DFT-r2SCAN run on SrAgAu2In (space group I-4m2), 197Au Mössbauer spectrum finished: quadrupole splitting (Au) = -2.42 mm/s, field gradient Vzz (Au) = -22.1 ×10²¹ V/m², field gradient's asymmetry (Au) = 0.43
DFT-r2SCAN run on SrBiCoRuO₆ (space group Pc, No. 7) finished: Curie Weiss temperature = -25 K